First-principles data

harmonic transition-state theory on rev-vdW-DF2 run on MeCp* → cyclo[C(CH₂)CHCHCHCH]* + H* over Rh(100) (remark: this method missed its lab check on barriers) finished: base-10 logarithm of the forward reaction rate constant in s⁻¹ at 200 °C = 10.0, base-10 logarithm of the forward reaction rate constant in s⁻¹ at 300 °C = 10.4, base-10 logarithm of the forward reaction rate constant in s⁻¹ at 400 °C = 10.7, common logarithm of the rate constant of the back reaction in s⁻¹ per site, at 300 °C and unit coverages = 7.0
harmonic transition-state theory on optB88-vdW//rev-vdW-DF2 run on the reaction CH3OH* → CH3O* + H* on Ru(10-15) precovered with 1.2 dmpd per nm², 1.69 nm² cell, dmpd: 2,4-dimethylpentadienyl (remark: the same calculation in rev-vdW-DF2 missed its lab check on clean surfaces' barriers) finished: base-10 logarithm of the forward reaction rate constant in s⁻¹ at 200 °C = 9.8, base-10 logarithm of the forward reaction rate constant in s⁻¹ at 300 °C = 10.4, base-10 logarithm of the forward reaction rate constant in s⁻¹ at 400 °C = 10.8, common logarithm of the rate constant of the back reaction in s⁻¹ per site, at 300 °C and unit coverages = 2.7
harmonic transition-state theory on r2SCAN+rVV10//rev-vdW-DF2 run on decomposition of surface-bound CH₃CH₂OH to surface-bound CH₂CH₂OH and H on Mo(110) with 2.9 coadsorbed (CH₃)₃CN per nm², surface cell area 1.75 nm² (remark: the same calculation in rev-vdW-DF2 missed its lab check on clean surfaces' barriers) finished: base-10 logarithm of the forward reaction rate constant in s⁻¹ at 200 °C = 2.5, base-10 logarithm of the forward reaction rate constant in s⁻¹ at 300 °C = 4.1, base-10 logarithm of the forward reaction rate constant in s⁻¹ at 400 °C = 5.3, common logarithm of the rate constant of the back reaction in s⁻¹ per site, at 300 °C and unit coverages = 0.3, log10 of the reactive sticking probability at 300 °C, assuming no blocking by the layer = -6.3
harmonic transition-state theory on optB88-vdW//rev-vdW-DF2 run on the reaction N2O* → NO* + N* on Ir(111) precovered with 2.9 PF3 per nm², 1.03 nm² cell (remark: the same calculation in rev-vdW-DF2 missed its lab check on clean surfaces' barriers; the barrier may be too high, as the path starts above the reactants' lowest state; the saddle has no imaginary mode on a rigid slab; an earlier saddle may be higher) finished: base-10 logarithm of the forward reaction rate constant in s⁻¹ at 200 °C = 7.6, base-10 logarithm of the forward reaction rate constant in s⁻¹ at 300 °C = 8.5, base-10 logarithm of the forward reaction rate constant in s⁻¹ at 400 °C = 9.2, common logarithm of the rate constant of the back reaction in s⁻¹ per site, at 300 °C and unit coverages = -0.6, log10 of the reactive sticking probability at 300 °C, assuming no blocking by the layer = -1.7